Calculated properties

We ran ωB97X-D3(BJ) on Ni(TMEDA)Cl2 + AlH(CH3)2 → NiH(TMEDA)Cl + Al(CH3)2Cl (ligand exchange, gas phase) (tmeda: tetramethylethylenediamine) (remark: a ground state's spin is unsure) and found that its length of the new nickel–hydrogen bond in the first reaction product is 1.56 Å, its MBO of the newly formed Ni–H bond in product 1 is 0.90 and its Hirshfeld partial charge on the Ni atom of the first product is 0.18 e.

We ran ωB97X-D3(BJ) on gaseous NiHI⁻ (doublet, anion of: hydridoiodonickel) and found that its distance between Ni and H is 1.542 Å, its distance between Ni and I is 2.488 Å and its bond angle ∠(H–Ni–I) is 180 degrees.

When the gas-phase ligand exchange Ni(acac)2 + BH3 → NiH(acac) + BH2OC(CH3)(CHC(CH3)(O)) (acac: acetylacetonate) is calculated with ωB97X-D3(BJ), the length of the new nickel–hydrogen bond in the first reaction product is 1.53 Å, the MBO of the newly formed Ni–H bond in product 1 is 0.98, the Hirshfeld partial charge on the Ni atom of the first product is 0.32 e, the B-O distance (new bond, second product) is 1.53 Å, the Mayer bond order of the second product's new boron–oxygen bond is 1.58 and the Hirshfeld charge on B in the second product is 0.06 e.